RPBE on r2SCAN geometries predicts that amorphous Ni50Ta50 with one Ni atom replaced by Ta (averaged over sites) (remark: not checked against measurements; a learned potential made the glass; only 2 sites gave a value; sites were chosen for an easy hop of the host's atom) has a binding energy to a neighbouring Ni vacancy (positive if they attract) of 0.19 eV.
DD-RSH-CAM predicts that Rh on the Hf site in ordered Hf0.5Zr0.5O2 [Cmmm] has a zero phonon line (electron capture at charge 0) of 4.33 eV, a relaxation energy (electron capture at charge 0) of 0.94 eV, a mean phonon energy (electron capture at charge 0) of 82 meV, a lower bound on the Huang Rhys factor (electron capture at charge 0) of 11.4, a classical barrier to nonradiative capture (electron capture at charge 0) of 3.08 eV and an emission peak if radiative (electron capture at charge 0) of 3.39 eV.
r2SCAN + one-dimensional multiphonon theory with HSE06 coupling predicts that N on the O site paired with N on the O site in monoclinic hafnium oxide (first O site 3-coordinate by Hf, mean 2.08 Å, second O site 3-coordinate by Hf, mean 2.08 Å, spin-only moments 1 μB (charge +1) and 0 μB (charge 0)) (remark: it has rearranged away from the named sites; one charge is never the lowest (negative U); other routes probably dominate; such values missed their lab check badly, and real capture can be far faster) has a direct multiphonon capture cross-section at 300 K (electron capture at charge +1) of 1.8e-19 cm².
r2SCAN on HSE06 geometries gives Mn on Si's site in Si2N2O [Cmc21] (charge +1, spin 1, about C1 symmetry, nucleus: N with 1 Mn at 1.76 Å and 2 Si at 1.76 Å, 1.76 Å from the atom with the most spin, the lower in isotropic coupling's size of 2 such) a net spin on the atom (in its Voronoi cell) of 0.068 electrons.